Computed values

crystal & space group & case & method & remark & result \\
\hline
GaAl$_2$SbP$_2$ & #8 & - & PBEsol & - & calculated smallest direct gap 0.731 eV \\
CoCu & #221 & - & PBEsol & - & formation energy 0.27 eV/atom \\
Ga$_5$N$_4$As & #160 & - & PBEsol & - & density of states within about 0.2 eV of the Fermi level 0.142 states/eV per atom \\
InAl$_3$Ga$_2$N$_6$ & #8 & - & PBEsol & - & highest zone-centre vibration of the computed cell 737.1 cm⁻¹; energy of mixing from InGa5N6 and InAl5N6 in the P31m structure -5.907 meV/atom \\
Fr$_2$AgAsCl$_6$ & #225 & -1.2% biaxial strain in the (001) plane & r²SCAN & - & volume 28.7 Å³/atom \\
SrSbO$_3$ & #148 & - & r²SCAN & - & formation energy -2.19 eV/atom \\
Lu$_2$Ti$_2$O$_7$ & #12 & +3% uniaxial strain along [001] & PBEsol & - & volume 14.2 Å³/atom \\
NbMo$_7$ & #139 & - & PBEsol & - & volume 15.6 Å³/atom \\
NbNi$_2$ & #71 & +2.4% biaxial strain in the (001) plane & HSE06 & - & calculated band gap 0.00 eV \\
PbSi$_7$ & #35 & - & PBEsol & - & calculated band gap 0.00 eV \\
La$_4$Pt$_4$IBr$_3$ & #8 & - & r²SCAN+D3(BJ) & doubtful: two programs disagree under rVV10 & electron effective mass 5.53 m_e \\
ZnPSe2S & P-1 & - & rVV10 & without LO-TO splitting & highest zone-center phonon 514 cm-1 \\